First-principles data

Compound; Space group; lab value; Functional; Remark; Bulk modulus B_0 [GPa]
In2ScGa2AlN6; Cm, No. 8; -; SevenNet-l3i5 (machine-learned potential); -; 148
rhombohedral elemental phosphorus; -; bulk modulus 46 GPa (rhombohedral, powder, high-pressure phase, extrapolated to zero pressure, diamond anvil XRD); DFT-LDA; doubtful: differences from other cells or methods may come from unequal k-meshes, smearings or other settings; 69